DFT results

When an O atom (bonded to H and C, and to Si of the surface) of intact adsorbed iPrOH on dried amorphous SiO2, with strained, exposed Si and 1.4 free OH per nm² (coverage 0.69 per nm²) is calculated with PBEsol ΔSCF on r2SCAN+rVV10 geometries (remark: its lab check passed, but had no case like this; one small patch, and a learned potential made the glass; the surface is metastable, as it has a lower form; at best metastable, as a reacted form is lower), the core-level O 1s binding energy (from the vacuum level of the adsorbate-free surface, calibrated to one measured line) is 541.02 eV and the core-level O 1s binding-energy shift (relative to the substrate's own line) is 2.84 eV.